First-principles data

perovskite GdScO3, (001) film at -3% biaxial strain, space group P21/m, pseudocubic axes a ≤ b, single domain at 0 K and fixed strain by GGA-PBEsol (remark: not checked against measurements) => directionally averaged static relative permittivity εr 27.8, out-of-plane static dielectric constant 32.6, zero-frequency relative permittivity along a 20.0, static relative permittivity along the b axis 30.9, static relative permittivity along the c axis 32.4
Si dangling bond back-bonded to three O atoms near the Si(001)/SiO2 interface, model 2, 2.6 Å into the amorphous SiO2 from interface 1, total charge +1, reaction: Si-H + H on an anion → bare Si + H2 by HISS (remark: one path at one site in one model; the reactants have a lower arrangement; the same calculation in HSE06 missed its lab check) => forward energy barrier 1.26 eV, reaction energy, ΔE 0.84 eV
Mo(110) with a (2×1) array of threefold-coordinated O adatoms at a coverage of 0.5 ML, reaction Ru(dmbd)(CO)3 → C9H9O3Ru* + H* (by C-H scission, on the surface's metal atoms; Ru(dmbd)(CO)3 = tricarbonyl(2,3-dimethylbutadiene)ruthenium), 1.12 nm² cell by RPBE//r2SCAN+rVV10 (remark: not checked against measurements) => reaction energy to the adsorbed products, relative to the separated reactants 2.21 eV
a Ge dangling bond (backed by two Ge and one O) near the interface of Al2O3 on Ge(001), 0.3 Å into the Ge from interface 2, the lower (001) face of Ge against Al2O3, total charge +1, reaction: Ge-H → bare Ge + H in a nearby bond by HISS (remark: one path at one site in one model; a route with other bond changes is lower; a carrier stays in the bands, so the reacting atoms have another charge; not checked against measurements) => forward energy barrier 2.18 eV, reverse activation energy 0.45 eV